r2SCAN+rVV10 gives a surface Ru atom (bonded to 9 Ru, and to C of the adsorbate; level with the adsorbate-free surface's top heavy atom; one of 3 alike) beside reacted Hf(MeCp)2Me(OMe) (split into C13H17HfO (on Ru) and CH3 (on Ru)) on adsorbate-free Ru(0001) (0.63 nm⁻² coverage) (remark: other products may be lower) a Ru-Ru bond length (min) of 2.60 angstrom, a length of the longest ruthenium–ruthenium bond of 2.73 angstrom and a distance from surface Ru to the bonded C atom of the adsorbate of 2.28 angstrom.